Calculated properties

dissociative attachment process e + BiF5 → F + BiF4⁻ in the gas phase by PBE0-D3(BJ)//ωB97X-D3(BJ) (remark: not checked against measurements) -> thermochemical threshold energy at 0 K -2.82 eV
fragmentation of a free XeF molecule into atomic xenon and the F⁻ anion upon electron capture by ωB97M-V//ωB97X-D3(BJ) (remark: not checked against measurements) -> thermochemical threshold energy at 0 K -3.05 eV
gas-phase dissociative electron attachment e⁻ + InMe(OAc) → In(OAc) + CH3⁻ by r²SCAN-D4//ωB97X-D3(BJ) (remark: not checked against measurements) -> thermochemical threshold energy at 0 K 0.86 eV
gas-phase dissociative electron attachment e⁻ + InMe2(nPr) → InMe(nPr)⁻ + CH3 by ωB97M-V//ωB97X-D3(BJ) (remark: not checked against measurements) -> thermochemical threshold energy at 0 K 1.50 eV
gas-phase ion-pair dissociation e⁻ + WOCl2 → WOCl⁺ + Cl⁻ + e⁻ by r²SCAN-D4//ωB97X-D3(BJ) (remark: not checked against measurements; a ground state's spin is unsure) -> thermochemical threshold energy at 0 K 9.63 eV
gas-phase dissociative electron attachment e⁻ + SiMe2F → SiMeF⁻ + CH3 by ωB97M-V//ωB97X-D3(BJ) (remark: not checked against measurements) -> thermochemical threshold energy at 0 K 1.95 eV
gas-phase ion-pair formation e⁻ + CH3CF=CH2 → CH2=CF⁻ + CH3⁺ + e⁻, parent molecule: 2-fluoropropene by r²SCAN-D4//ωB97X-D3(BJ) (remark: not checked against measurements) -> thermochemical threshold energy at 0 K 13.07 eV
dissociative ionization of gaseous Ge(NH2)2 to Ge(NH2)⁺ + NH2 + 2e⁻ by electron impact by CCSD(T)//ωB97X-D3(BJ) (remark: not checked against measurements) -> thermochemical threshold energy at 0 K 10.45 eV
gas-phase dissociative ionization e⁻ + ZnMe(hmds) → Zn(hmds)⁺ + CH3 + 2 e⁻, hmds: bis(trimethylsilyl)amido by r²SCAN-D4//ωB97X-D3(BJ) (remark: not checked against measurements) -> thermochemical threshold energy at 0 K 10.36 eV
e + BCl2(O2CH) → Cl + BCl(O2CH)+ + 2e (dissociative ionization, gas phase) by CCSD(T)//ωB97X-D3(BJ) (remark: not checked against measurements) -> thermochemical threshold energy at 0 K 11.93 eV
dissociative attachment process e + WCl2Br → Br + WCl2⁻ in the gas phase by PBE0-D3(BJ)//ωB97X-D3(BJ) (remark: not checked against measurements; includes a large, rough spin-orbit shift; a ground state's spin is unsure) -> thermochemical threshold energy at 0 K 2.04 eV
dissociative electron attachment to gas-phase TiF(OH)3 yielding F⁻ and Ti(OH)3 by ωB97M-V//ωB97X-D3(BJ) (remark: not checked against measurements) -> thermochemical threshold energy at 0 K 2.32 eV